Computed values

formula, system, theory, spin moment inside the atomic spheres of the fluorine at 7.65 fs [μ_B], spin moment inside the atomic spheres of the fluorine at 15.52 fs [μ_B], spin moment inside the atomic spheres of the fluorine at 27.09 fs [μ_B], spin moment inside the atomic spheres of the fluorine at 44.11 fs [μ_B]
Si(100)-2×1 fully covered by F-Si-Si-F dimers, "recoil ejection of F from the surface, kick 25° from the outward normal at a random open azimuth to the F atom, which has 1 F-Si bond to the surface and is outermost, 1.18 nm² cell at 0 K, one trajectory after a recoil of 7.344 eV", r²SCAN molecular dynamics, 0.00, 0.00, 0.38, 0.55